* Pt2STe3, neutral S vacancy in a sheet, 36-atom cell, from the pure elements: HSE06 ΔE_f 1.62 eV
* orthorhombic AlB2P3 [Pmm2], neutral Al vacancy, 48-atom cell, from the pure elements: LDA (remark: doubtful: it includes the strain energy of another functional's geometry) ΔE_f 2.26 eV
* orthorhombic ZnSbI [Cmcm], neutral I on the Zn site, 30-atom cell, from the pure elements: LDA (remark: doubtful: it includes the strain energy of another functional's geometry) ΔE_f 1.26 eV
* triclinic GaAlAs2 [P1], neutral Ga self-interstitial, 24-atom cell, from the pure elements: PET-OMat-S (machine-learned potential) ΔE_f 2.47 eV
* cubic V3Cr5 [Im-3m], neutral Cr vacancy (next to 2 Cr and 6 V), 32-atom cell, Cr-rich: LDA (remark: doubtful: it includes the strain energy of another functional's geometry) ΔE_f 3.40 eV
* monoclinic Sc4PSe2S [P2/m], neutral Se vacancy (site 2 of 2), 32-atom cell, from the pure elements: HSE06 (remark: doubtful: it includes the strain energy of another functional's geometry) ΔE_f 3.93 eV
* tetragonal Sc3Rh2Ag [P4/mmm], neutral Ag vacancy, 24-atom cell, from the pure elements: PBEsol (remark: doubtful) ΔE_f 1.28 eV
* scheelite-type YVO4, neutral Y on the vanadium site, 24-atom cell, from the pure elements: PBEsol ΔE_f 3.42 eV
* CuAl7 [Fm-3m], neutral Cu-on-Al antisite (next to 10 Al and 2 Cu), 64-atom cell, Al-rich: r2SCAN+D3(BJ)-ATM ΔE_f 0.03 eV
* monoclinic Li2MnI5 [Cm], neutral I vacancy (site 1 of 4), 32-atom cell, from the pure elements: HSE06 (remark: doubtful: it includes the strain energy of another functional's geometry) ΔE_f 0.16 eV
* tetragonal Ca2Pt4Zn3Sn [P-4m2], neutral Zn vacancy (8-fold site), 30-atom cell, from the pure elements: r2SCAN ΔE_f 1.18 eV
* orthorhombic In2SeS [Imm2], neutral In vacancy (site 1 of 4), 32-atom cell, from the pure elements: PET-OMAD-S+D3(BJ) (machine-learned potential) ΔE_f 2.19 eV
* trigonal Mg3Y3Cu2Ga [P31m], neutral Cu vacancy, 27-atom cell, from the pure elements: PET-OMAD-S (machine-learned potential) ΔE_f 0.99 eV
* Mg2Pb5S7 [C2/m], neutral S interstitial, 42-atom cell, from the pure elements: vdW-DF-cx (remark: doubtful: it includes the strain energy of another functional's geometry) ΔE_f 1.27 eV
* hexagonal Ba2NiAuAs2 [P-6m2], neutral Ni vacancy, 24-atom cell, from the pure elements: r2SCAN ΔE_f -0.43 eV
* TiTaMo2 [P4/mmm], neutral Mo-on-Ta antisite, 32-atom cell, from the pure elements: HSE06 (remark: doubtful: it includes the strain energy of another functional's geometry) ΔE_f -0.06 eV
* trigonal InGaSeTe [P3m1], neutral Se vacancy (site 2 of 3), 36-atom cell, from the pure elements: r2SCAN+D3(BJ) ΔE_f 3.31 eV
* orthorhombic TiNbMo6 [Amm2], neutral Ti on the Nb site, 32-atom cell, from the pure elements: r2SCAN ΔE_f -0.02 eV
* monoclinic La3Ru2Zn9 [C2/m], neutral O interstitial defect, 28-atom cell, from the pure elements: r2SCAN ΔE_f -3.95 eV
* NiTa2S6, neutral S vacancy (next to 1 Ni and 2 Ta) in a sheet, 27-atom cell, from the pure elements: PBEsol ΔE_f 2.25 eV
* TiNb2Ru4Al [R-3m], neutral Ti-on-Nb antisite, 32-atom cell, from the pure elements: r2SCAN ΔE_f -1.25 eV
* cubic W3Ag [Pm-3m], neutral W vacancy, 32-atom cell, W-rich: MS2 (remark: doubtful: it includes the strain energy of another functional's geometry) ΔE_f 2.72 eV
* trigonal Sc3In2AlN6 [P-3m1], neutral In vacancy, 36-atom cell, from the pure elements: HSE06 (remark: doubtful: it includes the strain energy of another functional's geometry) ΔE_f 6.50 eV
* Rb2AgBr3Cl [Amm2], neutral Ag vacancy, 28-atom cell, from the pure elements: PBEsol ΔE_f 1.68 eV
* Sc10Sn3Sb3 [P-62m], neutral Sn vacancy, 32-atom cell, from the pure elements: PBEsol ΔE_f 3.59 eV
* cubic Ti6PdIn [Pm-3], neutral In vacancy, 32-atom cell, from the pure elements: HSE06 (remark: doubtful: it includes the strain energy of another functional's geometry) ΔE_f 3.43 eV
* rhombohedral Y3Mn3S8 [R-3m], neutral S on the Mn site (6-fold site), 28-atom cell, from the pure elements: HSE06 (remark: not the ground state; doubtful: it includes the strain energy of another functional's geometry) ΔE_f 4.36 eV
* monoclinic Ca3YHf2As6 [C2/m], neutral Hf vacancy, 36-atom cell, from the pure elements: PET-MAD-S 1.6 (machine-learned potential) ΔE_f 6.97 eV
* cubic ZrNi4Ga [F-43m], neutral Ga on the Zr site, 24-atom cell, from the pure elements: HSE06 (remark: doubtful: it includes the strain energy of another functional's geometry) ΔE_f 1.62 eV
* orthorhombic IrAsTe [Pmn21], neutral Ir on the Te site, 24-atom cell, from the pure elements: PBEsol ΔE_f 3.12 eV
* monoclinic Ge3Si8C [Cm], neutral Ge vacancy (next to 2 Ge and 2 Si), 36-atom cell, from the pure elements: PET-MAD-S 1.6 (machine-learned potential) ΔE_f 1.71 eV
* tetragonal Hf2CoAl8 [P4/mmm], neutral Al vacancy (site 3 of 3), 33-atom cell, from the pure elements: r2SCAN+SOC (remark: doubtful: it includes the strain energy of another functional's geometry) ΔE_f 2.00 eV